Simulation summary

When Sc2MgFe [P4/mmm, No. 123] is calculated with r2SCAN+SOC, the magnetization due to electron spin is 0.14 T. When TiCrMnIr [F-43m, No. 216] is calculated with r2SCAN+SOC, the magnetization due to electron spin is 0.41 T.